DFT results

DFT-r2SCAN run on hexagonal BaHg2 (P6/mmm) finished: formation energy = -0.58 eV per atom
r2SCAN+rVV10 run on hexagonal ordered GeTe0.5Se0.5 (P63mc) finished: formation energy = -0.14 eV per atom
r2SCAN+rVV10 run on monoclinic MoTeO5 (Pc), treated as non-magnetic finished: formation energy = -1.61 eV per atom
DFT-r2SCAN run on cubic MgRhBi (F-43m) finished: formation energy = -0.34 eV per atom
DFT-r2SCAN run on monoclinic Sr2LaBiO6 (P21/c) finished: formation energy = -2.59 eV per atom
DFT-r2SCAN run on MgHSCl (Pmn21) finished: formation energy = -1.30 eV per atom
r2SCAN+rVV10 run on hexagonal KPt (P63/mmc) finished: formation energy = 0.03 eV per atom
DFT-r2SCAN run on orthorhombic Pb2GaNbO6 (Amm2) finished: formation energy = -2.05 eV per atom
r2SCAN+rVV10 run on rhombohedral Sc2OCl2 (R-3m) finished: formation energy = -2.70 eV per atom
r2SCAN+rVV10 run on monoclinic ZnGeSbP (Cc) finished: formation energy = -0.12 eV per atom
DFT-r2SCAN run on sulvanite-type Cu3VSe4 finished: formation energy = -0.58 eV per atom
DFT-PBEsol run on hexagonal YCd2 (P6/mmm) finished: formation energy = -0.38 eV per atom